Computed values

HSE predicts that interstitial H atom in the vicinity of the a-ZrO$_2$/a-Al$_2$O$_3$ interface (z = 5.8 Å into a-ZrO$_2$ (z = 0 at interface 2), nearest bonded atoms 1 O at q = +1 and 2 Zr at q = -1) (remark: one site in one model; shallow levels aren't counted) has a most stable defect charge state with the Fermi energy at the amorphous ZrO$_2$ valence-band edge of 1 e and a defect charge state with the Fermi level at the conduction band edge of amorphous ZrO$_2$ of -1 e.
HISS gives near-interfacial V_O in an amorphous ZrO$_2$/SiO$_2$ bilayer, both layers amorphous (a-ZrO$_2$ side, 5.6 Å from interface 1, site with 3 Zr nearest neighbors) (remark: one site in one model; shallow levels aren't counted; a lower structure may be missing) a most stable defect charge state with the Fermi energy at the amorphous ZrO$_2$ valence-band edge of 2 e and a defect charge state with the Fermi level at the conduction band edge of amorphous ZrO$_2$ of 0.00 e.